Computed values

| compound | symmetry | functional | result |
|---|---|---|---|
| orthorhombic Ag<sub>3</sub>Au<sub>2</sub>Ga<sub>3</sub> | Cmcm | r2SCAN | electrons per atom (filled shells, Ag 4d) 9.8; band centre from the Fermi level (filled shells, Ag 4d) -5.00 eV; electrons per atom (filled shells, Au 5d) 9.6; band centre from the Fermi level (filled shells, Au 5d) -5.22 eV; electrons per atom (filled shells, Ga 4s) 1.3; band centre from the Fermi level (filled shells, Ga 4s) -6.57 eV |
| tetragonal CaScAg<sub>2</sub> | P4/mmm | r2SCAN | states at the Fermi level per eV per atom of its element (Ca 3d) 0.64; states at the Fermi level per eV per atom of its element (Sc 3d) 1.13; states at the Fermi level per eV per atom of its element (Ag 4d) 0.054 |
| cubic Sr<sub>2</sub>YRuO<sub>6</sub> | Fm-3m | r2SCAN | field gradient Vzz (Ru) -0.179 ×10²¹ V/m²; field gradient's asymmetry (Ru) 0.00; quadrupole coupling size (Ru) 1.99 MHz; highest NQR line (Ru) 0.598 MHz; field gradient Vzz (O) 4.09 ×10²¹ V/m²; field gradient's asymmetry (O) 0.06 |
| C14 Laves phase ErOs<sub>2</sub> | - | r2SCAN | plasma frequency 4.03 eV; rms Fermi velocity 3.22 ×10⁵ m/s; resistivity times mean free path 10.4 ×10⁻¹⁶ Ω m²; lowest plasma frequency 3.53 eV; highest plasma frequency 4.87 eV; resistivity times mean free path along best axis 7.18 ×10⁻¹⁶ Ω m² |
| orthorhombic Sr<sub>2</sub>AgAs | Amm2 | r2SCAN+rVV10 | formation energy -0.8 eV/atom |
| CaCd2P2 | P-3m1 | r2SCAN | mean Bader basin volume (Ca) 14.0 Å³; mean Bader basin volume (Cd) 20.2 Å³; mean Bader basin volume (P) 28.8 Å³ |
| hexagonal NH<sub>4</sub>In(C<sub>2</sub>O<sub>4</sub>)<sub>2</sub>·2H<sub>2</sub>O | P6<sub>2</sub>22 | r2SCAN+rVV10 | energy above hull 42 meV/atom; cohesive energy 4.68 eV/atom; density 2.17 g/cm³ |
| tetragonal Sr<sub>2</sub>Pt<sub>4</sub>Si<sub>2</sub>As | I-4m2 | r2SCAN | width of hyperbolic range 0.00 eV; mean interband ε2 from 800 to 2500 nm 33 |